Calculated properties

According to hybrid DFT (HSE06), Ca6TiO8 [Fm-3m, #225] has a theoretical band gap of 5.20 eV.

At the DFT (r2SCAN) level, YZr2P3 [Immm] shows a net magnetic moment of 0.00 μB per atom.

At the RPBE level, the (101) surface of NiGe2 [Cmce] (no spin) shows a surface energy of 0.60 J/m².

At the r2SCAN+rVV10 level, Nd2PdTe3 [Pnma] shows a volume of 28.1 Å³ per atom.

According to DFT (r2SCAN), CaFe2O4-type strontium indate (001) has an adsorption energy of whole H2 in r2SCAN of -0.17 eV.

At the r2SCAN, against HSE06's band edges level, substitutional cobalt on the silicon site in zinc-blende Ge0.5Si0.5 shows a defect's acceptor level, above the valence-band top of 0.49 eV and a defect's deepest level, from the nearer band edge of 0.49 eV.

According to DFT (r2SCAN), Ba4Ti3O10 [Fmm2, #42] has a bulk modulus of 105 GPa.

According to r2SCAN+rVV10, the (110) surface of Ta4SiTe4 [Pbam] has a work function of 4.87 eV.